Simulation summary

| Compound | Space group | System | Method | ΔE<sub>f</sub> [eV] |
|---|---|---|---|---|
| Ge<sub>2</sub>HfZr | R-3m | neutral V<sub>Hf</sub>, 52-atom supercell, elemental reference states | r²SCAN | 4.41 |